Simulation summary

With HSE06, we obtain for As1 K3 S11 Ta2 (Cc, No. 9) an E_f of -0.92 eV atom⁻¹.
Calculations on Ba2ZrS4 (I4/mmm) with B3LYP yield an E_f of -2.21 eV atom⁻¹.
Calculations on rutile-type iron(II) fluoride with revTPSS yield an E_f of -1.87 eV atom⁻¹. Experiment gives it a formation enthalpy of -702.9 kJ/mol (298 K).
Calculations on marcasite ruthenium diphosphide with rev-vdW-DF2 yield an E_f of -0.64 eV atom⁻¹.
With r²SCAN, we obtain for RbCaF3 (Pm-3m) an E_f of -3.73 eV atom⁻¹.
With BLYP, we obtain for pretulite (scandium phosphate) an E_f of -2.91 eV atom⁻¹.
Calculations on rhombohedral bismuth triiodide with vdW-DF2 yield an E_f of -0.46 eV atom⁻¹. Experiment gives BiI3 (R-3) a formation enthalpy of -150 kJ/mol (298 K).
Calculations on Rb1 Se2 Tb1 (R-3m, No. 166) with r2SCAN0 yield an E_f of -2.14 eV atom⁻¹.